Computed values

Within r2SCAN, SiO2 (P42/mnm) (rutile-type structure, in tension along [001], other stresses relaxed) is found to have a d(Si–O) of the most stretched bond at tensile strain ε = 12.5% of 1.884 angstrom and a d(Si–O) of the most stretched bond at tensile strain ε = 15% of 1.911 angstrom.

interstitial H near the interface of amorphous Al2O3 on monolayer WSe2 (0.4 Å into the monolayer WSe2 from interface 2, bonded to 1 O at charge +1, bonded to 1 Al at charge -1) was studied in HSE06+D3(BJ) (remark: one site in one model; includes a wider rearrangement of the stack; not converged with the cell's size; its depth differs with its charge; this method missed its lab check), where its effective U for charge state 0 equals -2.24 eV.

An O atom (bonded to 2 Al at 1.94 to 1.96 Å and 2 Ga at 2.01 to 2.07 Å; 4.4 Å from the defect's centre; 0.8 Å into the amorphous Al2O3 from the interface at the Ga face (0001) of GaN) at an N vacancy with added 2 F (charge +1; 1.1 Å into the GaN from the interface at the Ga face (0001) of GaN) in a stack of Al2O3 on GaN(0001) was studied in HSE06 ΔSCF (remark: atoms' shifts narrowly missed their lab check; one small model of the interface; the glass has partly ordered; includes a wider rearrangement of the stack), where its oxygen 1s binding energy minus its average over the interior of the amorphous Al₂O₃ lacking the defect equals -0.48 eV.

The Sc–Si complex (ScHf–SiHf) in m-hafnium oxide (charge 0, spin 1/2, about C1 symmetry, nucleus: Sc with 6 O at 2.05 to 2.27 Å, part of the defect, 3.04 Å from the atom with the most spin) was studied in r2SCAN on HSE06 geometries (remark: a lower, rearranged state exists), where its spin-up minus spin-down electron count in the atom's Voronoi cell equals 0.002 electrons.